Calculated properties

At the r²SCAN level, a V_Sb[0] center in AuSnSb [P3m1] (27-atom cell) shows a density of states within about 0.4 eV of the Fermi level of 0.464 states/eV per atom.